Computed values

formula	symmetry	case	theory	remark	result
the reaction Zn(C2H5)2F* + RuF4* → Ru(C2H5)F4* + Zn(C2H5)F* on Ru(0001)	-	-	harmonic transition-state theory on optB88-vdW//rev-vdW-DF2	the same calculation in rev-vdW-DF2 missed its lab check on barriers; only an estimate, as no saddle converged	log10 of the forward rate constant in s⁻¹ (200 °C, per site at unit coverages) 6.9; log10 of the forward rate constant in s⁻¹ (300 °C, per site at unit coverages) 7.9; log10 of the forward rate constant in s⁻¹ (400 °C, per site at unit coverages) 8.6; log10 of the backward rate constant in s⁻¹ (300 °C, per site at unit coverages) 4.0
gaseous PdCp	-	name: (cyclopentadienyl)palladium	ωB97M-V//ωB97X-D3(BJ)	not checked against measurements; a structure keeps a stray imaginary mode	vertical ionization energy 7.00 eV; adiabatic ionization energy 6.98 eV; vertical electron affinity 0.89 eV; adiabatic electron affinity (the anion is rearranged) 1.21 eV
vacuum-separated ZrO<sub>2</sub> (001) slab containing 2 cation planes and constructed from the antipolar orthorhombic structure (space group Pbca)	-	indexed on a 10.1 × 5.3 × 5.1 Å cell, bare	r2SCAN+rVV10	not checked against measurements; the film left that phase as it relaxed, and what it became depends on the search	excess energy per surface area (mean of both faces, relative to the crystal) 1.580 J/m²; energy relative to the bulk monoclinic (P21/c) phase 1327.8 meV per cation; magnitude of the difference between its faces' vacuum levels 0.00 eV
sinoite (Si<sub>2</sub>ON<sub>2</sub>)	-	interstitial phosphorus (P<sub>i</sub>)	r2SCAN with HSE06 band edges	a lower state may be missing; an unsure finite-size correction; the host's gap may be too narrow	transition level above valence band (+3/+2) 0.58 eV; transition level below conduction band (+3/+2) 6.04 eV; transition level above valence band (+2/+1) 1.73 eV; transition level below conduction band (+2/+1) 4.89 eV; transition level above valence band (-1/-3) 5.65 eV; transition level below conduction band (-1/-3) 0.96 eV
4H-SiC (P63mc) with N on 2.08% of the C sites (1.0×10²¹ cm⁻³)	-	periodic array of neutral dopants, site beside 4 Si (quasi-cubic), at the undoped r2SCAN lattice, site symmetry 3m, no spin-orbit coupling	HSE06 on r2SCAN geometries	not checked against measurements; another form is close in energy, and other methods may prefer it	Fermi level above the conduction band edge (undoped host with as many electrons in rigid bands) 0.329 eV; density of states at the Fermi level (undoped host with as many electrons in rigid bands) 6.5e+21 per eV per cm³
Si(111) with a full layer of H, one on each top Si atom	-	etch step (*Si)SiF3 + HCl(g) → *SiH + SiClF3(g) (HCl breaking the last Si-Si back bond; once the site has reacted with 2 HF), 1.15 nm² cell	r2SCAN+rVV10	not checked against measurements; other bonds change too	reaction energy (from the separated reactants to the adsorbed products, before desorption) -0.62 eV
a-In–Ga–Zn–O with cation ratio In:Ga:Zn = 4:2:3	-	Ga atom (bonded to 4 O at 1.82 to 1.89 Å), defect-free, quenched sample 3	HSE06 on r2SCAN geometries	such values missed their lab check; a learned potential made the glass	quadrupole coupling C_Q of ⁷¹Ga 18.0 MHz
BH<sub>2</sub>N(C(CH<sub>3</sub>)(NCH<sub>3</sub>))(CH<sub>3</sub>)* on Ni(111)	-	-	detailed balance with unit sticking on r2SCAN+rVV10//rev-vdW-DF2	the same calculation in rev-vdW-DF2 missed its lab check on binding energies	log10 of the desorption rate constant in s⁻¹ (200 °C) -10.1; log10 of the desorption rate constant in s⁻¹ (300 °C) -4.9; log10 of the desorption rate constant in s⁻¹ (400 °C) -1.2
anatase-type TiO<sub>2</sub>	-	(001) film at -2% biaxial strain, space group I41/amd	r2SCAN+rVV10	not checked against measurements	strain energy relative to the stress-free cell 25.5 meV per formula unit; mean in-plane stress (positive if tensile) -5.9 GPa
OH-terminated amorphous SiO<sub>2</sub> (4.1 OH nm⁻²)	-	Al atom (bonded to 4 O of the surface) of the adsorbed product of the step O-H* + (O)2AlCl* → (O)3Al* + HCl (earlier: AlCl3 monomer binds at O-H and loses Cl as HCl, then the grafted group loses Cl as HCl to another O-H), coverage 0.69 per nm²	r2SCAN+rVV10	one small patch, and a learned potential made the glass; the surface is metastable, as it has a lower form; the product may have lower forms	shortest bond length Al-O (to the surface) 1.72 Å; longest bond length Al-O (to the surface) 2.11 Å; height above the adsorbate-free surface's top heavy atom -1.1 Å
reaction AlH(hfac)* → AlH* + hfac* on Al-terminated θ-CuAl2(001)	-	hfac: hexafluoroacetylacetonate	optB88-vdW//rev-vdW-DF2	the same calculation in rev-vdW-DF2 missed its lab check; the barrier may be too low, as DFT didn't follow the whole path; DFT didn't follow the whole path	activation barrier from the adsorbed reactant 1.35 eV
low-density a-InGaZnO<sub>4</sub> model with ρ = 5.24 g·cm⁻³	-	Zn atom (bonded to 4 O at 1.92 to 2.18 Å), defect-free, quenched sample 4	LAK on r2SCAN geometries	such values missed their lab check; a learned potential made the glass	quadrupole coupling C_Q of ⁶⁷Zn 32.5 MHz
the aqueous cleavage of the Si-F bond of Si(OH)3-F by water (helped by NH4⁺)	-	3 further explicit waters, etchant at 1 mol/L, associative path	ωB97M-V/SMD//B3LYP-D4	this method missed its lab check	Gibbs energy of the reactant complex relative to the separated reactants (25 °C) 14.1 kJ/mol; Gibbs energy of the first transition state relative to the separated reactants (Si-O forms, 25 °C) 41.0 kJ/mol; Gibbs energy of the first intermediate relative to the separated reactants (adduct, 25 °C) 37.2 kJ/mol; Gibbs energy of the second intermediate relative to the separated reactants (adduct, 25 °C) 49.3 kJ/mol; Gibbs energy of the third transition state relative to the separated reactants (Si-F breaks and 2 H transfers, 25 °C) 75.3 kJ/mol; Gibbs energy of the product complex relative to the separated reactants (25 °C) 38.0 kJ/mol
a shorted capacitor of wurtzite Al0.67Sc0.33N (0001) between V-ended VN(111) electrodes	-	8 cation planes thick, ordered alloy with zigzag chains of the rarer cation, rock-salt VN strained to fit the film, abrupt single-domain model	PBEsol on r2SCAN+rVV10 geometries	not checked against measurements; an electrode reconstructed	out-of-plane electric field in the film (negative if it opposes the polarization) 4.0 MV/cm
regular network Hf-O bond near the interface of a-InGaZn<sub>4</sub>O<sub>7</sub> with an a-HfO<sub>2</sub> overlayer	-	1.7 Å into the amorphous HfO2 from interface 2, total charge 0, reaction: among the atoms of Hf-O + HF, a step that breaks In-F, Zn-F, Hf-O, Hf-O and O-H and forms Zn-O, O-H, Hf-F and Hf-F	r2SCAN + transition-state theory with a kT/h prefactor	one path at one site in one model; a more direct path may be much lower; may include a change elsewhere in the stack; not checked against measurements	log10 of the zero-point-corrected forward rate per second (at 125 °C) -11.3; log10 of the zero-point-corrected forward rate per second (at 400 °C) -1.2; log10 of the zero-point-corrected reverse rate per second (at 125 °C) 1.0; log10 of the zero-point-corrected reverse rate per second (at 400 °C) 6.1
Au	Fm-3m	jump of one solute Re atom into a neighboring Au vacancy, 2.92 Å jump with fractional vector 0, 0.5, 0.5	RPBE + a wind-force scattering model	the same calculation in r2SCAN missed its lab check; the functionals differ widely; not relaxed in its magnetic state; may depend on the cell's size	electron-wind coefficient K, the wind's effective charge times the resistivity (negative if pushed along the electron flow) (current along the jump) -387 μΩ cm